DFT results

Calculations on the reaction Ir(MeCp)(chd)* → Ir(cyclo[C(CH2)CHCHCHCH])(chd)* + H* on Ir(211) (chd: 1,3-cyclohexadiene) with optB88-vdW//rev-vdW-DF2 (remark: the same calculation in rev-vdW-DF2 missed its lab check) yield an intrinsic activation energy of the surface step, from the adsorbed reactant of 1.57 eV and an energy of the activated complex relative to the reactant in the gas phase of -3.21 eV.
With HSE06 on r²SCAN geometries, we obtain for an O atom (neighbours In at 2.16 Å (which has 5 O), In at 2.19 Å (5 O), In at 2.19 Å (3 O), In at 2.29 Å (5 O); 3.61 Å from the defect) at an O vacancy holding one H (charge 0; as H on metal; the missing O was bonded to 3 In; nearest metals In at 2.1 Å, In at 2.5 Å, In at 2.5 Å, In at 3.3 Å and In at 3.6 Å) in In2O3 in the amorphous state (remark: a learned potential made the glass; it may ionize in a larger cell; this form is never the stable one in HSE06) a s-orbital spin population in the atom's PAW sphere of 0.007 electrons and an on-site p spin magnetisation within the PAW radius of 0.042 electrons.